formula  space group  system  functional  remark  electron effective mass [electron masses]
NaCs2NF6  Fm-3m  under 3 GPa  HSE06  -  1.40
MnC18N5H16O4  P-1  +4.5% strain along [001], no Poisson relaxation  HSE06  -  2.75
AuCuCs4As2  C2/m  -  r²SCAN  -  0.42
Mg2Zn5S5Se2  R3m  -  r²SCAN  -  0.20
cubic CsPbBr3  Pm-3m  -  PBEsol  -  0.19
C12H6N2O2S2  P2_1/c  under 2 GPa  TASK  doubtful  2.35
cubic K2TeBr6  Fm-3m  -  HSE06  -  0.40
HfGeO4  Pmmn  -  r²SCAN  -  0.31
C4H9NO4Se  Pc  (001) in-plane biaxial strain of +0.8%  r2SCAN+D3(BJ)  doubtful: the cell may not be fully relaxed  2.45
Ga2TeSe2  P1  (001) in-plane biaxial strain of +1.2%  GLLB-SC  -  0.18
cubic MnKCl3  -  (111) in-plane biaxial strain of -1%  HSE06  -  0.34
PbHgZn2Se4  P3m1  -  SCAN  doubtful: the cell isn't fully relaxed  0.59
CdMg2S2Se  R3m  -  r2SCAN-L  -  0.22
C28H24N2O4S4  P-1  under 0.5 GPa  r2SCAN+D4  -  2.00
MoSrO4  C2/c  keeping the HgMoO4 lattice  vdW-DF  -  1.62
BiCaSe2F  P4/nmm  -  PBEsol  -  0.15
SiP2O7  P6_3/m  (0001) in-plane biaxial strain of +2%  WC  -  0.67
GaTlZnSe2Te2  C2  keeping the ZnInGaSe2Te2 lattice  HSE03  -  0.19
orthorhombic MgSiN2  Pna21  -  AK13  -  0.40
Ga7N2P5  I-4m2  +1.5% uniaxial strain along [001]  r²SCAN  -  0.12
In2Ba3P4  C2/c  -  r²SCAN  -  0.44
Zn5PbTe6  P3m1  -  PBEsol  -  0.60
CaF2  Fm-3m  +1.5% biaxial strain in the (110) plane  SCAN+rVV10  -  0.56
MgLi2SiS4  I-4  -  r²SCAN  -  0.49